Computed values

| Compound | Symmetry | Case | Functional | Remark | Result |
|---|---|---|---|---|---|
| Al2TaC3 | P-3m1 | -1% biaxial strain in the (10-10) plane | MACE-MPA-0 (machine-learned potential) | - | volume per atom 10.3 Å3/atom |
| HfW₃Se₄Te₄ | Pmm2 | - | rVV10 | - | electronic DOS in a window of about ±0.4 eV centered on the Fermi energy 0.379 states/eV per atom; G_VRH 24.84 GPa; VRH Young's modulus 62.26 GPa; ν_VRH 0.253 |
| HfNbN2 | P-6m2 | 1 + 1 superlattice | r2SCAN | - | volume per atom 11.1 Å3/atom |
| intermetallic ScPb | Cmcm | - | HSE06 | - | lowest optical-branch frequency at the BZ center (negative for an imaginary mode) 36.23 cm^-1 |
| intermetallic SrPdCu₄ | P6̄m2 | - | SCAN+rVV10 | - | volume per atom 15.9 Å3/atom |
| AuTa₄C₂P | P6̄m2 | - | PET-OMat-S (machine-learned potential) | - | c44 112.1 GPa; ν_VRH 0.292; longitudinal wave velocity of the polycrystalline aggregate 4.964 km/s; S-wave velocity of the polycrystalline material 2.688 km/s; elastic Debye temperature θD 367.9 K |
| ZnTe (zinc telluride) | F4̄3m | +1.5% strain applied along the [111] axis | PBEsol | - | strain energy 1.551 meV/atom; uniaxial stress (+ tensile, − compressive) 1.192 GPa |
| SbPTeSe2 | Cm | on the lattice of SbAsTeSe2 | rVV10 | - | lowest optical-branch frequency at the BZ center (negative for an imaginary mode) -114.8 cm^-1 |
| Pt₂RbKCs₂C₄ | Cm | -1% (010) biaxial strain | HSE06 | - | lowest optical-branch frequency at the BZ center (negative for an imaginary mode) 28.48 cm^-1 |
| KNaSe | P4/nmm | - | r2SCAN+D4 | - | lowest optical-branch frequency at the BZ center (negative for an imaginary mode) 83.07 cm^-1; ε∞ (isotropic average) 3.534; directionally averaged long-wavelength refractive index 1.880; extraordinary minus ordinary refractive index -0.003 |
| AgS₂ (silver sulfide) | Pa3̄ | - | r2SCAN | without LO-TO splitting | highest Γ-point phonon frequency 555 cm^-1 |
| VTa4NbC6 | P-3m1 | - | PET-OMAD-S (machine-learned potential) | - | formation enthalpy -0.64 eV/atom |
| BaRh2Sn | R-3m | +0.75% uniaxial strain along [0001] | TM | - | electronic DOS in a window of about ±0.2 eV centered on the Fermi energy 0.728 states/eV per atom; mean carrier speed at the Fermi energy 4.137 10⁵ m/s |
| MgW₄AlC₂ (magnesium tungsten aluminum carbide) | P6̄m2 | - | SOGGA | - | volume per atom 13.5 Å3/atom |
| intermetallic Ir₃Au | R3̄m | +1% (0001) biaxial strain | r2SCAN | - | relative change in the (0001) interplanar spacing -0.741 % |
| Al4Se3S2 | C2/m | - | AM05 | - | theoretical band-gap energy 0.00 eV |
| intermetallic Ni₂CuGa | I4/mmm | - | HSE06 | without LO-TO splitting | highest Γ-point phonon frequency 266 cm^-1 |
| SnTi₄C₂Se | P6̄m2 | - | PBEsol | - | formation enthalpy -1.01 eV/atom |
| BiAlSe₃ (bismuth aluminum selenide) | R3m | - | PET-OMAD-S+D3(BJ) (machine-learned potential) | - | bulk modulus B0 52 GPa |
| intermetallic Ni₂Ga₂Sn | P3̄m1 | -3% (0001) biaxial strain | r2SCAN+SOC | - | volume per atom 14.7 Å3/atom |
| Ag₂PbCdCl₆ (silver lead cadmium chloride) | R3 | - | r2SCAN | - | mass density 4.778 g/cm³; mean nearest-neighbor separation 2.672 angstrom; cell parameter a 6.929 angstrom; unit-cell edge length c 18.76 angstrom; mean Ag–neighbor distance (6 nearest neighbors) 2.783 angstrom |
| intermetallic CaPdAuZn | R3m | using the CaPdCuZn cell parameters | r2SCAN | - | electronic DOS in a window of about ±0.2 eV centered on the Fermi energy 0.335 states/eV per atom; mean carrier speed at the Fermi energy 7.852 10⁵ m/s; free-carrier plasma energy averaged over all directions 5.777 eV; free-carrier plasma energy in the ab plane 6.339 eV; intraband plasma energy for polarisation parallel to the c axis 4.445 eV; ρ0λ averaged over transport directions 13.45 10⁻¹⁶ Ω m² |
| AlNbO4 | P2/c | - | PET-OMAD-S (machine-learned potential) | - | G_VRH 81.26 GPa; VRH Young's modulus 215.3 GPa; ΔE relative to C2/m 13.19 meV/atom; ν_VRH 0.325; longitudinal wave velocity of the polycrystalline aggregate 7.852 km/s; S-wave velocity of the polycrystalline material 4.003 km/s |
| MgCdSe₂ (magnesium cadmium selenide) | Pmc2₁ | - | r2SCAN | - | ΔE relative to P4̄m2 -2.35 meV/atom |
| antiperovskite HgMn₃N | - | - | r2SCAN | not the ground state | formation enthalpy -0.33 eV/atom |
| intermetallic WRu₃ | P6₃/mmc | - | PBEsol+DMFT | - | largest local d moment surviving at long times in the paramagnet 0.116 μB; highest instantaneous on-site magnetic moment of the d electrons 1.546 μB; quasiparticle mass renormalisation 1.144 |
| In3GaSe4I4 | P1 | - | r2SCAN+D3(BJ) | - | CBM effective mass 0.25 mₑ |
| As₄Se₃ | R3̄m | P = 4.5 GPa | sX-LDA | - | theoretical band-gap energy 0.00 eV |
| MgCdZn2Te4 | P-4m2 | - | PET-OMat-S (machine-learned potential) | - | formation enthalpy -0.56 eV/atom |
| Sn₃Ge₅ (tin germanide) | Cm | +2% (001) biaxial strain | N12 | - | electronic DOS in a window of about ±0.2 eV centered on the Fermi energy 0.067 states/eV per atom |
| BiSbF6 | Amm2 | - | r2SCAN | doubtful: two programs disagree under PBEsol | unit-cell edge length c 8.086 angstrom |
| Hg₂MgSe₂Te | Imm2 | - | N12 | - | G_VRH 14.31 GPa; VRH Young's modulus 38.55 GPa; ν_VRH 0.347; longitudinal wave velocity of the polycrystalline aggregate 3.068 km/s; S-wave velocity of the polycrystalline material 1.484 km/s; elastic Debye temperature θD 159.3 K |